Simulation summary

* chlorinated α-Al2O3(0001), with 5.1 terminal Cl and 5.1 bridging OH per nm², reaction O-H* + SiH(NMe2)3 → O-SiH(NMe2)2* + HNMe2 (first ligand exchange), 1.37 nm² cell: RPBE//r2SCAN+rVV10 (remark: r2SCAN+rVV10 missed its lab check on barriers; the path ends above the lowest product, and the step's own rise may be far lower) maximum uphill energy along the full pathway through desorption, from any state to any later one 4.81 eV
* OH-covered a-SiO$_{2}$ with 4.1 OH sites per nm², reaction O-H* + O-Pd(hfac)* → (O)2Pd* + Hhfac (later ligand exchange; following O-H* + Pd(hfac)2 → O-Pd(hfac)* + Hhfac; the grafted Pd is bonded to one O and one OH of the surface), simulation box cross-sectional area: 1.45 nm2: HSE06-D3(BJ)//r2SCAN+rVV10 with a ωB97M-V cluster correction (remark: r2SCAN+rVV10 missed its lab check on barriers; may be largely strain; one patch of a glass that a learned potential made; the path ends above the lowest product, and the step's own rise may be far lower) maximum rise in energy from any state to a later one on the full reaction and desorption profile 3.36 eV